{"formula": "Au7CdAg2", "sg": "C2/m", "xc": "PET-MAD-S 1.6 (machine-learned potential)", "isotropic aggregate VS [km s⁻¹]": 1.205, "Debye temperature ΘD from the average sound velocity [K]": 155.2}
{"formula": "hexagonal Co3 Cr1(0001)", "sg": "P63/mmc", "case": "d_slab = 3.9 Å", "xc": "r2SCAN", "remark": "doubtful", "near-Fermi-level density of states (DOS, window half-width ≈ 0.2 eV) [states/eV per atom]": 0.990, "near-EF spin polarization [%]": -68.23, "max. atomic spin moment ms [Bohr magnetons]": 3.103}